DFT results

NbTaC2 (space group R-3m); PET-OMAD-S (machine-learned potential); lowest zone-center optical phonon frequency (negative if imaginary) 97.67 cm⁻¹
V2WN3 (space group P-62c); LAK (remark: doubtful); density of electronic states g(E) within roughly 0.4 eV on either side of the Fermi level 0.378 states/eV per atom
MoNbTe8W2 (space group Pmm2, orthorhombic); rev-vdW-DF2 (remark: doubtful); density of electronic states g(E) within roughly 0.4 eV on either side of the Fermi level 0.309 states/eV per atom
InMo3S3 (space group P63/m, hexagonal); LDA; lowest zone-center optical phonon frequency (negative if imaginary) 40.57 cm⁻¹